Calculated properties

| crystal | space group | case | functional | remark | result |
|---|---|---|---|---|---|
| NbS2 | P-6m2, hexagonal | - | mBEEF | - | average DOS within approximately ±0.4 eV of the Fermi level 0.689 states/eV per atom |
| AlW2ZrC2 | P63/mmc, hexagonal | - | sX-LDA | doubtful: the average over energy may be far from the value at the Fermi level itself, and can even change the other way | average DOS within approximately ±0.4 eV of the Fermi level 0.382 states/eV per atom |
| InRuCa | Pnma, orthorhombic | - | DFT (r2SCAN) | - | average DOS within approximately ±0.4 eV of the Fermi level 0.814 states/eV per atom; polycrystalline shear modulus in the Voigt-Reuss-Hill approximation 24.38 GPa; Young's modulus (Voigt–Reuss–Hill average) 65.91 GPa; Voigt-Reuss-Hill Poisson ratio ν_VRH 0.352; longitudinal sound speed in the polycrystalline material 4.061 km s⁻¹; S-wave velocity of the polycrystalline material 1.942 km s⁻¹ |
| Ir2MgO6 | Cmmm, orthorhombic | - | r2SCAN+rVV10 | - | average DOS within approximately ±0.4 eV of the Fermi level 0.476 states/eV per atom |
| In3Ag13 | Amm2, orthorhombic | under uniaxial strain of +1% in the [100] direction | DFT (r2SCAN) | - | average DOS within approximately ±0.4 eV of the Fermi level 0.282 states/eV per atom; strain energy 0.422 meV per atom; uniaxial stress (tension positive) 0.400 GPa |
| Pt3Cr | I4/mmm, tetragonal | spin-paired calculation | DFT (PBEsol) | - | average DOS within approximately ±0.4 eV of the Fermi level 1.473 states/eV per atom; energy relative to the FM-initialized state 385.6 meV per Cr atom |
| TiRuO4 | C2/m | - | DFT (r2SCAN) | - | average DOS within approximately ±0.4 eV of the Fermi level 0.249 states/eV per atom; spin polarization near the Fermi level -92.41 %; largest local spin magnetic moment μ_spin 1.421 Bohr magnetons |
| Al3CuLiNiZr3 | P-62c, hexagonal | - | vdW-DF2 | - | average DOS within approximately ±0.4 eV of the Fermi level 0.664 states/eV per atom |